First-principles data

Crystal	System	Functional	Remark	Result
amorphous SiO2 with 4.1 OH/nm²	reaction O-H* + (O)2GaMe* → (O)3Ga* + CH4 (later ligand exchange; following O-H* + GaMe3 → O-GaMe2* + CH4 and then O-H* + O-GaMe2* → (O)2GaMe* + CH4; the grafted Ga is bonded to two O of the surface), 1.45 nm² cell	r2SCAN+rVV10	one patch of a glass that a learned potential made	R(H-C) in the transition-state geometry, new bond 1.37 Å; R(Ga-O) in the transition-state geometry, new bond 2.06 Å; TS bond length of the O–H bond that is cleaved 1.34 Å; TS bond length of the Ga–C bond that is cleaved 2.12 Å; lower limit of the transition-state imaginary frequency 1311 cm^-1
amorphous Al2O3 with 7.2 OH/nm²	reaction O-H* + InCp → O-In* + CpH (InCp = (cyclopentadienyl)indium), 1.11 nm² cell	r2SCAN+rVV10	one patch of a glass that a learned potential made; the slab has a lower form	H–C separation at the saddle point for the bond that forms 1.42 Å; In–O separation at the saddle point for the bond that forms 2.97 Å; dTS(O–H) of the bond cleaved in the reaction 1.23 Å; smallest of the 5 scissile indium–carbon bond distances at the transition state 2.75 Å; longest indium–carbon distance in the transition state among the 5 such bonds broken in the reaction 3.85 Å; TS imaginary frequency (lower bound) 1048 cm^-1
Si(100)-(2×1), with one H on each dimer atom	reaction Si-H* + HfCp2Cl2 → Si-Hf(C5H5)Cl2* + CpH (HfCp2Cl2 = dichlorobis(cyclopentadienyl)hafnium), 1.18 nm² cell	r2SCAN+rVV10	-	H–C separation at the saddle point for the bond that forms 1.30 Å; Hf–Si separation at the saddle point for the bond that forms 2.96 Å; dTS(Si–H) of the bond cleaved in the reaction 2.26 Å; TS imaginary frequency (lower bound) 244 cm^-1
β-Si3N4(0001) with 6.0 OH/nm² and 6.0 NH/nm²	reaction O-H* + MoCp2H2 → O-MoH2(C5H5)* + CpH (MoCp2H2 = bis(cyclopentadienyl)dihydridomolybdenum), 1.50 nm² cell	r2SCAN+rVV10	the slab has a lower form	H–C separation at the saddle point for the bond that forms 1.13 Å; Mo–O separation at the saddle point for the bond that forms 2.97 Å; dTS(O–H) of the bond cleaved in the reaction 1.93 Å; TS imaginary frequency (lower bound) 172 cm^-1